| Formula | Space group | System | Functional | Remark | Result |
|---|---|---|---|---|---|
| Cd₂Mg₂SeTe₃ | R3m | - | vdW-DF-cx | - | formation energy from the elements -0.68 eV per atom |
| W-Mo-Ru compound WMoRu₂ | Pmmm | - | r2SCAN | - | formation energy from the elements 0.08 eV per atom |
| BaYSe₂F | P4/mmm | -1% biaxial strain in the (001) plane | r2SCAN | without LO-TO splitting | highest-frequency Γ mode without LO–TO splitting 419 cm^-1 |
| Ca2CdI6 | P-31m | - | r2SCAN+D4 | - | atomic volume 39.8 Å^3/atom |
| Al4Te3SeAt4 | P1 | at 1 GPa | HSE06+D3 | - | frequency of the lowest Γ-point optical mode (negative values denote imaginary frequencies) 23.81 cm^-1 |
| Ir-Au compound Ir₃Au | R-3m | +1% biaxial strain in the (0001) plane | r2SCAN | without LO-TO splitting | highest-frequency Γ mode without LO–TO splitting 201 cm^-1 |
| Ac₂SH₄ | R-3m | - | r2SCAN | - | εs 13.1 |
| Y-Ni-In-Al compound Y₃NiIn₂Al₃ | P-62m | - | HSEsol | - | D(E) averaged from about 0.2 eV below to about 0.2 eV above EF 0.246 states/eV per atom |
| ScVO4 | Cmcm | - | PBEsol | - | isotropic shear modulus μ (Hill approximation) 46.43 GPa; E_VRH 118.2 GPa; ΔE (vs. I41/a phase) -4.60 meV per atom; polycrystalline Poisson's ratio ν (Hill average) 0.273; isotropic aggregate VP 6.598 km/s |
| Ni-Au compound NiAu₅ | Cmmm | - | SevenNet-l3i5 (machine-learned potential) | - | bulk modulus B0 112 GPa |
| Sr6SiO8 | Fm-3m | - | rev-vdW-DF2 | - | calculated band-gap energy 1.29 eV |
| Y₄Ir₂AgAuC₂ | I4/mmm | - | r2SCAN | - | lattice parameter a 7.091 Å; unit-cell edge length c 7.679 Å; ρ 9.193 g/cc; average nearest-neighbor distance ⟨dNN⟩ 2.402 Å |